compound; space group; system; theory; remark; net p spin on the atom (in its PAW sphere) [electrons]
alpha-Al2O3; R-3c; interstitial Fe, charge +1, spin 3/2, about Ci symmetry, nucleus: O with 4 Al at 1.88 to 2.04 Å and 1 Fe at 2.08 Å, 2.08 Å from the atom with the most spin, mean of 2 alike; HSE06 hybrid DFT; -; 0.027
alpha-quartz SiO2; -; P–P complex (P_Si–P_Si), charge +1, spin 1/2, about C1 symmetry, nucleus: O with 1 P at 1.57 Å and 1 Si at 1.65 Å, 1.57 Å from the atom with the most spin; HSE06 hybrid DFT; this charge is never the stable one; 0.030
monoclinic HfO2; P21/c; Cr on Hf's site, charge 0, spin 1, about C1 symmetry, nucleus: O with 1 Cr at 2.06 Å and 3 Hf at 2.17 to 2.26 Å, 2.06 Å from the atom with the most spin; HSE06 hybrid DFT; -; -0.020
m-ZrO2; -; Ge-for-Zr substitution (Ge_Zr), charge -1, spin 1/2, about C1 symmetry, nucleus: O with 3 Zr at 2.10 to 2.17 Å, 2.57 Å from the atom with the most spin; HSE06 hybrid DFT; this charge is never the stable one; 0.046
β-Si3N4; -; vacancy–Mg complex (Va_N–Mg_Si), charge 0, spin 1/2, on the N site with 3 Si at a mean 1.73 Å, about Cs symmetry, nucleus: N with 3 Si at 1.69 to 1.75 Å, 1.69 Å from the atom with the most spin; HSE06 hybrid DFT; this charge is never the stable one; 0.042